Calculated properties

fcc Ni / GGA-PBEsol / single-crystal elastic constant C12 183.3 GPa / single-crystal elastic constant C44 149.0 GPa / highest spin moment of any atom 0.628 Bohr magnetons [lab value: C12 154.9 GPa (fcc, 298 K), C44 124.7 GPa (fcc), ordered moment 0.6 μB (fcc, for Ni, 0 K, neutron diffraction)]